Computed values

r2SCAN+D4 gives trigonal AgI (silver monoiodide) in P-3m1 a total magnetic moment per atom of 0.0 μB per atom.

r2SCAN+rVV10 gives BaPb2(CO3)2F2 in R-3m a total magnetic moment per atom of 0.0 μB per atom.